Computed values

Formula  Functional  Remark  Result
I4/mmm Ba2ZnN2(101) on I4/mmm Pr2O2Te(101)  r2SCAN+rVV10 with HSE06 band edges  4f levels left out  valence offset (film less substrate) 0.175 eV; conduction offset (film less substrate) -0.888 eV
Pnma LaGaO3(001) on F-43m AlP(110)  r2SCAN+rVV10 with HSE06 band edges  -  valence offset (film less substrate) -3.07 eV; conduction offset (film less substrate) 0.167 eV
CaB2O4(001) [Pbcn] grown on BaSnO3(110) [Pm-3m]  r2SCAN+rVV10 with HSE06 band edges  -  valence offset (film less substrate) 0.290 eV; conduction offset (film less substrate) 4.93 eV
CaPtF6(01-12) [R-3] grown on CuGaS2(101) [I-42d]  r2SCAN+rVV10 with HSE06 band edges  -  valence offset (film less substrate) -3.14 eV; conduction offset (film less substrate) -0.678 eV
CdCN2(01-12) [R-3m] grown on InP(110) [F-43m]  r2SCAN+rVV10 with HSE06 band edges  -  valence offset (film less substrate) -0.736 eV; conduction offset (film less substrate) 1.48 eV
Ba2ZrO4(001) [I4/mmm] grown on SnO2(100) [P42/mnm], coincidence cell 2  r2SCAN+rVV10 with HSE06 band edges  -  valence offset (film less substrate) 2.59 eV; conduction offset (film less substrate) 4.35 eV
I4/mmm Ba2HfS4(001) on R-3 MgTiO3(10-14)  r2SCAN+rVV10 with HSE06 band edges  -  valence offset (film less substrate) 2.66 eV; conduction offset (film less substrate) -0.985 eV
SnSe2(0001) [P-3m1] grown on PoO2(111) [Fm-3m]  r2SCAN+rVV10 with HSE06 band edges  -  valence offset (film less substrate) 0.0378 eV
TiCoSb(110) [F-43m] grown on Sb2Se3(100) [Pnma]  r2SCAN+rVV10 with HSE06 band edges  -  valence offset (film less substrate) 0.477 eV; conduction offset (film less substrate) 0.536 eV
SrO(100) [Fm-3m] grown on Y3GaO6(110) [Cmc21]  r2SCAN+rVV10 with HSE06 band edges  -  valence offset (film less substrate) 1.14 eV; conduction offset (film less substrate) 0.481 eV
AgCu2PS4(010) [Pmn21] grown on CuGaS2(101) [I-42d]  r2SCAN+rVV10 with HSE06 band edges  -  valence offset (film less substrate) -0.231 eV; conduction offset (film less substrate) 0.0790 eV
C2/m BiSe2(100) on Pbcn CaB2O4(001)  r2SCAN+rVV10 with HSE06 band edges  -  valence offset (film less substrate) 2.53 eV; conduction offset (film less substrate) -3.75 eV
TbPO4(100) [I41/amd] grown on ZrO2(111) [Fm-3m]  r2SCAN+rVV10 with HSE06 band edges  4f levels left out  valence offset (film less substrate) -0.428 eV; conduction offset (film less substrate) 2.49 eV
Ag2ZnSnS4(001) [I-42m] grown on ThO2(110) [Fm-3m]  r2SCAN+rVV10 with HSE06 band edges  -  valence offset (film less substrate) 1.68 eV; conduction offset (film less substrate) -3.03 eV
I-42d CuGaS2(110) on F-43m NbRuSb(110)  r2SCAN+rVV10 with HSE06 band edges  -  valence offset (film less substrate) -0.600 eV; conduction offset (film less substrate) 0.591 eV
P4bm Ba2TiSi2O8(100) on P63/mmc WSe2(0001)  r2SCAN+rVV10 with HSE06 band edges  -  valence offset (film less substrate) -2.77 eV; conduction offset (film less substrate) 1.67 eV